First-principles data

1. RuCl4(ads) → RuCl3(ads) + Cl(ads) on Ru(0001) at a CH3 precoverage of 5.9 nm⁻², surface cell area 1.02 nm²: rev-vdW-DF2 (remark: the saddle has no imaginary mode on a rigid slab; the layer rearranges into a higher form than its reference, and a lower one may exist) d_TS(Ru-Cl), breaking bond 3.15 Å, total net Bader charge of the adsorbed species in the TS geometry -1.04 e, ZPE(TS) − ZPE(reactant state) -0.01 eV